Calculated properties

Calculations on Si dissolved in dimolybdenum carbide in Pbcn, no. 60 (chemical potentials bounded by the elemental phases or spontaneous vacancy formation, competing compounds not considered) with PBEsol on r2SCAN geometries (remark: not checked against measurements) yield an activation energy for interstitial diffusion at equilibrium under Mo-rich conditions, referenced to the most stable site of 3.22 eV and an activation energy for interstitial diffusion at equilibrium under C-rich conditions, referenced to the most stable site of 3.52 eV. With PBEsol on r2SCAN geometries, we obtain for Li dissolved in divanadium nitride in P-31m, no. 162 (chemical potentials bounded by the elemental phases or spontaneous vacancy formation, competing compounds not considered) (remark: not checked against measurements) an activation energy for interstitial diffusion at equilibrium under V-rich conditions, referenced to the most stable site of 3.55 eV and an activation energy for interstitial diffusion at equilibrium under N-rich conditions, referenced to the most stable site of 5.24 eV. With PBEsol on r2SCAN geometries, we obtain for Re dissolved in tungsten mononitride in Pm-3m, no. 221 (chemical potentials bounded by the elemental phases or spontaneous vacancy formation, competing compounds not considered) (remark: not checked against measurements) an activation energy for interstitial diffusion at equilibrium under W-rich conditions, referenced to the most stable site of 5.83 eV and an activation energy for interstitial diffusion at equilibrium under N-rich conditions, referenced to the most stable site of 6.92 eV. With PBEsol on r2SCAN geometries, we obtain for dissolved Pd in RhSi in Pnma (rich limits set by the pure elements or spontaneous vacancies, ignoring other compounds) (remark: not checked against measurements) an activation energy for interstitial diffusion at equilibrium under Rh-rich conditions, referenced to the most stable site of 3.01 eV and an activation energy for interstitial diffusion at equilibrium under Si-rich conditions, referenced to the most stable site of 4.78 eV. With RPBE on r2SCAN geometries, we obtain for dissolved Os in MoP in P-6m2 (rich limits set by the pure elements or spontaneous vacancies, ignoring other compounds) (remark: not checked against measurements) an activation energy for interstitial diffusion at equilibrium under Mo-rich conditions, referenced to the most stable site of 6.16 eV and an activation energy for interstitial diffusion at equilibrium under P-rich conditions, referenced to the most stable site of 7.41 eV. With PBEsol on r2SCAN geometries, we obtain for dissolved Pd in MoN in Pnma (rich limits set by the pure elements or spontaneous vacancies, ignoring other compounds) (remark: not checked against measurements; the perfect host can distort, which makes this less sure; this route is in doubt) an activation energy for interstitial diffusion at equilibrium under Mo-rich conditions, referenced to the most stable site of 7.16 eV and an activation energy for interstitial diffusion at equilibrium under N-rich conditions, referenced to the most stable site of 8.23 eV. Calculations on In dissolved in trinickel silicide in Pm-3m, no. 221 (chemical potentials bounded by the elemental phases or spontaneous vacancy formation, competing compounds not considered) with RPBE on r2SCAN geometries (remark: not checked against measurements; a lower, disordered structure isn't counted; this route is in doubt) yield an activation energy for interstitial diffusion at equilibrium under Ni-rich conditions, referenced to the most stable site of 6.18 eV and an activation energy for interstitial diffusion at equilibrium under Si-rich conditions, referenced to the most stable site of 5.09 eV. With RPBE on r2SCAN geometries, we obtain for Cu dissolved in titanium monosilicide in Pnma, no. 62 (chemical potentials bounded by the elemental phases or spontaneous vacancy formation, competing compounds not considered) (remark: not checked against measurements) an activation energy for interstitial diffusion at equilibrium under Ti-rich conditions, referenced to the most stable site of 4.88 eV and an activation energy for interstitial diffusion at equilibrium under Si-rich conditions, referenced to the most stable site of 3.40 eV. With optB86b-vdW on r2SCAN geometries, we obtain for W dissolved in iridium monosilicide in Pnma, no. 62 (chemical potentials bounded by the elemental phases or spontaneous vacancy formation, competing compounds not considered) (remark: not checked against measurements) an activation energy for interstitial diffusion at equilibrium under Ir-rich conditions, referenced to the most stable site of 3.75 eV and an activation energy for interstitial diffusion at equilibrium under Si-rich conditions, referenced to the most stable site of 4.43 eV. With optB86b-vdW on r2SCAN geometries, we obtain for Cd dissolved in zirconium nitride in Fm-3m, no. 225 (chemical potentials bounded by the elemental phases or spontaneous vacancy formation, competing compounds not considered) (remark: not checked against measurements) an activation energy for interstitial diffusion at equilibrium under Zr-rich conditions, referenced to the most stable site of 9.06 eV and an activation energy for interstitial diffusion at equilibrium under N-rich conditions, referenced to the most stable site of 11.88 eV. Calculations on In dissolved in tantalum carbide in Fm-3m, no. 225 (chemical potentials bounded by the elemental phases or spontaneous vacancy formation, competing compounds not considered) with PBEsol on r2SCAN geometries (remark: not checked against measurements) yield an activation energy for interstitial diffusion at equilibrium under Ta-rich conditions, referenced to the most stable site of 11.87 eV and an activation energy for interstitial diffusion at equilibrium under C-rich conditions, referenced to the most stable site of 12.30 eV.